Simulation summary

* Ag4Lu3LaO4 (space group I4mm): PBEsol average DOS within approximately ±0.4 eV of the Fermi level 0.253 states/eV per atom, max. Γ phonon freq. (computed cell) 612.4 cm-1
* SnAu2Sr2 (space group C2/m): BEEF-vdW average DOS within approximately ±0.4 eV of the Fermi level 0.354 states/eV per atom
* Ta2NbAu6 (space group R-3m): r2SCAN average DOS within approximately ±0.4 eV of the Fermi level 0.318 states/eV per atom, max. Γ phonon freq. (computed cell) 182.6 cm-1, E_mix (ref. NbAu2 and TaAu2, both P6/mmm) -1.204 meV per atom
* TaS2 (space group Cm): r2SCAN+D3(BJ) average DOS within approximately ±0.4 eV of the Fermi level 0.612 states/eV per atom
* Au4LaSr (space group Cmmm): PBEsol average DOS within approximately ±0.4 eV of the Fermi level 0.575 states/eV per atom, max. Γ phonon freq. (computed cell) 137.8 cm-1
* SnAlSeS (space group Ima2): r2SCAN average DOS within approximately ±0.4 eV of the Fermi level 0.292 states/eV per atom, max. Γ phonon freq. (computed cell) 468.5 cm-1, E_mix (ref. AlSnS2 and AlSnSe2, both I4/mcm) -0.457 meV per atom
* Ir4SbAs3Te4 (space group Cm): PBEsol average DOS within approximately ±0.4 eV of the Fermi level 0.077 states/eV per atom, max. Γ phonon freq. (computed cell) 259.5 cm-1, E_mix (ref. IrAsTe and IrSbTe, both Pmn21) 15.60 meV per atom
* AgBaO2 (space group Cmmm): HSE06 average DOS within approximately ±0.4 eV of the Fermi level 0.132 states/eV per atom
* Nb2Te (space group P4/nmm): optB88-vdW average DOS within approximately ±0.4 eV of the Fermi level 0.680 states/eV per atom
* NbYb6O12 (space group R-3), on the lattice of Y6NbO12: optB88-vdW average DOS within approximately ±0.4 eV of the Fermi level 0.632 states/eV per atom
* MnFeNi4Cu2N2 (space group I4/mmm): optB86b-vdW (remark: not the ground state) average DOS within approximately ±0.4 eV of the Fermi level 0.899 states/eV per atom, degree of spin polarisation around EF -31.24 %, largest local magnetic moment (spin contribution) 3.046 μB
* ZrV3S5Te3 (space group P3m1), on the lattice of Hf3ZrS5Te3: r2SCAN+D3(BJ) average DOS within approximately ±0.4 eV of the Fermi level 0.606 states/eV per atom, degree of spin polarisation around EF 71.67 %, largest local magnetic moment (spin contribution) 1.623 μB
* Zr6CO5 (space group P4/mmm): r2SCAN average DOS within approximately ±0.4 eV of the Fermi level 0.302 states/eV per atom
* Ru2CoPtNi2Al6 (space group I4mm): r2SCAN average DOS within approximately ±0.4 eV of the Fermi level 0.308 states/eV per atom, degree of spin polarisation around EF 11.78 %, max. Γ phonon freq. (computed cell) 385.4 cm-1, largest local magnetic moment (spin contribution) 1.174 μB, E_mix (ref. RuPtNiAl3 and RuCoNiAl3, both P4mm) -16.81 meV per atom
* CuPtZr4 (space group P4/mmm): HSE06 average DOS within approximately ±0.4 eV of the Fermi level 0.496 states/eV per atom
* VZrTaN3 (space group P3): r2SCAN average DOS within approximately ±0.4 eV of the Fermi level 0.324 states/eV per atom
* Zn6Pd3Ti2Zr (space group Imm2): vdW-DF-cx average DOS within approximately ±0.4 eV of the Fermi level 0.481 states/eV per atom
* In3AlCuAg (space group I2_12_12_1): vdW-DF2 average DOS within approximately ±0.4 eV of the Fermi level 0.445 states/eV per atom, E_mix (ref. AgCuIn4 and AgCuAl4, both P4/mmm) 49.96 meV per atom
* AlW2ZrC2 (space group P6_3/mmc): BEEF-vdW average DOS within approximately ±0.4 eV of the Fermi level 0.459 states/eV per atom
* InWO4 (space group P2_1/c), -1.2% uniaxial strain along [100]: PBEsol average DOS within approximately ±0.4 eV of the Fermi level 0.401 states/eV per atom, strain energy 0.708 meV per atom, uniaxial tensile stress (negative in compression) -1.534 GPa
* SnZrHf2Se6S2 (space group C2): SOGGA average DOS within approximately ±0.4 eV of the Fermi level 0.211 states/eV per atom
* VSe2 (space group Pnma), on the lattice of HfSe2: HSE06 average DOS within approximately ±0.4 eV of the Fermi level 0.336 states/eV per atom, degree of spin polarisation around EF 6.03 %, largest local magnetic moment (spin contribution) 2.244 μB
* Mo2PbBaO6 (space group Fm-3m): PBEsol average DOS within approximately ±0.4 eV of the Fermi level 0.388 states/eV per atom, Hill-averaged shear modulus GH 78.53 GPa, Hill Young's modulus EH 208.7 GPa, max. Γ phonon freq. (computed cell) 659.6 cm-1, νH 0.328, polycrystalline longitudinal sound velocity 6.102 km/s
* WTiMo2Te8 (space group Pmm2): r2SCAN+rVV10 average DOS within approximately ±0.4 eV of the Fermi level 0.440 states/eV per atom